Crystal	Symmetry	System	Theory	Remark	Result
a-InGaZnO (In:Ga:Zn = 4:1:1)	-	H atom (neighbours Ga at 1.63 Å (which has 4 O), In at 1.93 Å (5 O); nearest O at 2.39 and 2.54 Å) at an O vacancy holding one H (charge -1; as H on metal; the missing O was bonded to 2 In and 2 Ga; nearest metals Ga at 1.8 Å, Ga at 2.2 Å, In at 2.3 Å, In at 2.3 Å and Ga at 3.4 Å)	LAK on r²SCAN geometries	such values missed their lab check, which had only other elements; a learned potential made the glass; the structure isn't a minimum in HSE06; it may ionize in a larger cell; metals trap two of the electrons, and in HSE06 such forms are almost never as stable as charge +1	quadrupole coupling C_Q of ²H 0.076 MHz; field-gradient asymmetry η 0.25
amorphous Si$_3$N$_4$ surface with 4.3 NH$_2$ nm⁻² and 4.3 NH nm⁻²	-	reaction RuCpEt(CO)2 → Ru(C5H5)Et(CO)* + CO (RuCpEt(CO)2 = dicarbonyl(cyclopentadienyl)(ethyl)ruthenium) at a full inhibitor layer of acetylacetone (enol) (bound by Hacac + NH2* → C5H7O2* + NH3; 3.4 per nm²), less one molecule per cell,, slab cell with a surface area of 1.16 nm²	r²SCAN+rVV10	not checked against measurements; its edge-sharing tetrahedra may be unusually reactive; one patch of a glass that a learned potential made; the slab has a lower form	reaction energy (from the separated reactants to the adsorbed products) 2.17 eV; reaction energy (from the separated reactants to the separated products) 2.24 eV
gaseous Fe(CO)4(SMe2)	-	name: tetracarbonyl(dimethyl sulfide)iron	ωB97M-V//ωB97X-D3(BJ)	-	Fe 3d share of the extra electron's orbital in the fragmented anion 51 %; C 2p share of the extra electron's orbital in the fragmented anion 26 %; O 2p share of the extra electron's orbital in the fragmented anion 16 %; root-mean-square radius of the extra electron's orbital in the fragmented anion 1.6 Å
4H-SiC	P6$_3$mc, No. 186	vacancy-boron pair (V$_\text{C}$–B$_\text{C}$), 4H polytype, charge 0, spin 1/2, on the quasi-cubic site of C and the quasi-cubic site of C, about C1 symmetry, nucleus: B with 4 Si at 1.92 to 1.96 Å, part of the defect, 3.53 Å from the atom with the most spin	r²SCAN on HSE06 geometries	-	quadrupole coupling eQVzz/h of ¹¹B 0.76 MHz; net spin on the atom (in its Voronoi cell) 0.003 electrons
InGaZnO4	P2/m	Li on Zn's site next to Zn on Ga's site, with its cations ordered, in its lowest form at each charge	DFT-HSE06	not checked against measurements	relaxation volume (charge +1, Fermi level at the valence band top) 6.4 Å³; relaxation volume (charge +1, Fermi level at the conduction band bottom) 10.1 Å³
gaseous MoO2	-	name: molybdenum dioxide	binary-encounter-Bethe (BEB) theory on Hartree-Fock orbitals with an ωB97M-V threshold	not checked against measurements; Hartree-Fock's electronic state may differ from DFT's	electron-impact ionization rate coefficient (Maxwellian electrons, kT = 2 eV) 2.4e-16 m³/s; electron-impact ionization rate coefficient (Maxwellian electrons, kT = 3 eV) 1.7e-15 m³/s; electron-impact ionization rate coefficient (Maxwellian electrons, kT = 5 eV) 1e-14 m³/s; electron-impact ionization rate coefficient (Maxwellian electrons, kT = 10 eV) 5e-14 m³/s
Ge	Fd$\bar{3}$m, No. 227	As substituting for Ge at the 90° Shockley partial, Burgers vector 1/6⟨112⟩, line along ⟨110⟩, glide plane (111), core structure: glide set, with the double-period reconstruction, one defect per 16.1 Å of line	DFT-r2SCAN	this method missed its lab check in Si	binding energy to the dislocation (positive if they attract, charge +1) 0.22 eV
amorphous In-Ga-Zn oxide (In:Ga:Zn = 2:2:1)	-	10 non-hydroxyl O atoms (those within 4 Å of the defect) at interstitial H (charge +1; as a hydroxyl; nearest metals Zn at 2.4 Å, In at 2.6 Å, In at 2.7 Å, Zn at 2.8 Å and Ga at 2.9 Å)	DFT-r2SCAN	not checked against measurements; a learned potential made the glass; without the cell's charged background, about 0.2 eV higher per unit of positive charge	mean initial-state O 1s binding-energy shift (relative to the same atoms without the defect) 0.02 eV
elementary step Ru(CH$_2$CHCH$_2$)$_2$* + O* → Ru(CH$_2$CHCH$_2$)(CH$_2$CHCH)* + OH* on Ru(0001)	-	-	rev-vdW-DF2	this method puts whole depositions too far uphill	reaction energy (each species adsorbed separately) 0.17 eV
otherwise clean Si(001)-(2×1) with a Ge top layer	-	reaction SiCl3* → SiCl2* + Cl* (decomposition of an adsorbed fragment; the group's Cl moves to a surface Ge atom that is two bonds from its site, and its Si atom bonds to a surface Ge atom that is two bonds from its site) at the two atoms of one dimer (Ge-SiCl3 and Ge-Cl), lateral cell area of 2.36 nm²	transition-state theory on rev-vdW-DF2//r²SCAN+rVV10	r2SCAN+rVV10 missed its lab check on barriers; a state with two lone dangling bonds may have a lower, spin-polarized form	log10 of the rate constant of crossing the barrier in s⁻¹ (400 °C) 4.5; log10 of the rate constant of crossing the barrier in s⁻¹ (600 °C) 6.5; log10 of the rate constant of crossing the barrier in s⁻¹ (800 °C) 7.8; log10 of the rate constant of crossing the barrier in s⁻¹ (1000 °C) 8.6
low quartz (SiO$_2$)	-	carbon-arsenic pair (C$_\text{O}$–As$_\text{Si}$), charge -1, atom: Si with 3 O at 1.62 to 1.66 Å and 1 C at 1.77 Å, 1.7 Å from the defect	r²SCAN ΔSCF	such values missed their lab check; the frozen core may make Si's shifts 10 to 20% too large	core-level Si 2p binding-energy shift (relative to the perfect crystal) -2.32 eV; initial-state part of the Si 2p shift (relative to the perfect crystal) -1.85 eV; final-state (screening) part of the Si 2p shift (relative to the perfect crystal) -0.47 eV
AlN(10-10), with one NH2 on each top Al and one H on each top N	-	band of the symmetric N-H stretch of weakly hydrogen-bonded NH2 bonded to Al (3 modes per cell) at the reacting site before the step N-H* + Hf(NEtMe)4 → N-Hf(NEtMe)3* + HNEtMe, 0.9 nm² cell	rev-vdW-DF2	-	mean length of the stretching bonds 1.025 Å
gas-phase dissociation TiCl(NMe2) → TiCl + NMe2	-	-	r²SCAN-D4//ωB97X-D3(BJ)	not checked against measurements	bond dissociation energy at 0 K 3.50 eV
appearance of Cl⁺ from gaseous MoCl$_2$Br$_2$ under electron impact (co-products: MoClBr$_2$ + 2 e⁻)	-	-	B2GP-PLYP-D3(BJ)//ωB97X-D3(BJ)	not checked against measurements	thermochemical threshold energy at 0 K 16.44 eV
gaseous Cu(NH3)	-	name: amminecopper	ωB97X-D3(BJ)	-	Cu-N distance 2.101 Å
O-site N in amorphous In-Zn mixed oxide ([In]:[Zn] = 1:2)	-	O site, original bond lengths 1.88 Å (Zn), 2.03 Å (In), 2.05 Å (In)	HSE06 (relaxed in HSE06)	a learned potential made the glass; not checked against measurements, and a related check on crystals missed; one site in one model	reaction energy of filling the O vacancy (negative if favourable) (from ½N2, charge 0 when empty and -1 when filled, Fermi level at the conduction band minimum) 1.02 eV; reaction energy of filling the O vacancy (negative if favourable) (from ½N2, charge +2 when empty and -1 when filled, Fermi level at the conduction band minimum) -0.12 eV
diamond (C)	-	cadmium at a substitutional site (Cd$_\text{C}$), q = +1, S = 3/2, without phonon–carrier scattering, n$_{def}$ = 1×10²⁰ cm⁻³	PBEsol (partly with r²SCAN force constants) + T-matrix and Boltzmann transport	the same calculation in r2SCAN missed its lab check on dopants that give free carriers; leaves out scattering by the defect's spin or reorientation; from a small supercell, whose images affect the defect strongly	lattice thermal conductivity at 200 K 647 W/(m K); lattice thermal conductivity at 400 K 453 W/(m K); lattice thermal conductivity at 600 K 399 W/(m K)
Si$_2$H$_6$* → 2 SiH$_3$* on F-precovered Mo(110) (10.7 F/nm²)	-	lateral cell area: 1.12 nm²	harmonic transition-state theory on r²SCAN+rVV10//rev-vdW-DF2	the same calculation in rev-vdW-DF2 missed its lab check on clean surfaces' barriers; the layer rearranges into a higher form than its reference, and a lower one may exist; an adsorbed state may be short-lived; it may split as it lands; the layer has a lower arrangement that the search missed; only an estimate, as no saddle converged; further bonds break past the saddle	log10 of the forward rate constant in s⁻¹ (200 °C) 11.3; log10 of the forward rate constant in s⁻¹ (300 °C) 11.2; log10 of the forward rate constant in s⁻¹ (400 °C) 11.2
gas-phase reaction HN(CH3)2 → CH3NCH2 + H2	-	-	r²SCAN+rVV10//PBE0-D3(BJ)	the same calculation in ωB97M-V missed its lab check on main-group barriers	activation enthalpy at 298 K (one step) 399.2 kJ/mol
baddeleyite-type HfO$_2$	-	hydrogen-vacancy pair (H$_\text{i}$–V$_\text{O}$), charge -1, at a 4-fold site of O, C1 symmetry, local vibrational mode: the 2nd highest of 3	RPBE at r²SCAN's lattice	-	harmonic wavenumber 1142 cm-1
bare NiAl(110)	-	surface Ni atom (bonded to 6 Al and 4 Ni, and to Cl of the adsorbate; 0.1 Å below the adsorbate-free surface's top heavy atom; one of 2 alike) beside adsorbed atomic Cl, coverage 1.08 per nm²	r²SCAN ΔSCF on r²SCAN+rVV10 geometries	its lab check passed, but had no case like this	core-level Ni 2p3/2 binding energy (from the Fermi level, calibrated to one measured line) 852.42 eV; core-level Ni 2p3/2 binding-energy shift (relative to the substrate's own line) -0.45 eV; initial-state part of the Ni 2p3/2 shift (relative to the substrate's own line) -0.38 eV; final-state (screening) part of the Ni 2p3/2 shift (relative to the substrate's own line) -0.07 eV
a-InGaZnO (In:Ga:Zn = 5:1:6)	-	O atom (bonded to 3 In and 1 Zn; to 2 In and 1 Zn without the defect; 2.79 Å from the defect) at interstitial H (charge -1; as a hydroxyl; nearest metals Zn at 2.1 Å, In at 2.4 Å, Zn at 2.5 Å, Zn at 2.6 Å and Zn at 2.9 Å)	DFT-r2SCAN	not checked against measurements; a learned potential made the glass; the structure isn't a minimum in HSE06; it may ionize in a larger cell; metals trap two of the electrons, and in HSE06 such forms are almost never as stable as charge +1; includes a lasting rearrangement of the glass; without the cell's charged background, about 0.2 eV higher per unit of positive charge; with the core hole its sign may differ	initial-state O 1s binding-energy shift (relative to its element's mean in the defect-free film) -0.42 eV; initial-state O 1s binding-energy shift (relative to the same atom without the defect) 0.25 eV
gas-phase reaction Te(OEt)2 + NH3 → Te(NH2)(OEt) + EtOH	-	-	ωB97M-V//PBE0-D3(BJ)	not checked against measurements; the barrier from the reactants' complex may be much higher	activation enthalpy at 298 K (one step, from separated reactants) 76.1 kJ/mol; Gibbs energy of activation at 298 K and 1 bar (one step, from separated reactants) 121 kJ/mol; Gibbs energy of activation at 500 K and 1 bar (one step, from separated reactants) 151 kJ/mol; Gibbs energy of activation at 700 K and 1 bar (one step, from separated reactants) 182 kJ/mol
anatase TiO$_2$ co-doped with 1 Sc substituting for Ti and 1 interstitial H per 8 formula units	-	fully optimized lattice, most stable atomic arrangement found	DFT (LDA)	the same calculation in r2SCAN+rVV10 missed its lab check; these methods wrongly put other TiO2 phases below rutile	energy relative to the rutile phase -5.1 meV per formula unit